First-principles data

Hf2TiS3 (space group P-62c) by DFT (PBEsol) => transverse speed of sound in a polycrystal 3.434 km/s, elastic Debye temperature 450.1 K
Sr3Ca3Co2CuAl3 (space group Cm) by r2SCAN meta-GGA => mean distance from Cu to its 3 nearest neighbours 2.511 Å, mean distance from Co to its 3 nearest neighbours 2.386 Å
NbTa2Ru3 (space group Cmmm) by DFT (PBEsol) (remark: doubtful: the cell and its end members may not have kept one structure) => energy of mixing from NbTa5 and NbRu5 in the Cmmm structure -155.8 meV/atom
Hf3Si (space group I4/mmm) by SevenNet-0 (machine-learned potential) => formation energy -0.25 eV per atom